DFT results

Crystal  Space group  Theory  V/N [Å³ per atom]
MoPt7  I4/mmm  EAM (force field)  15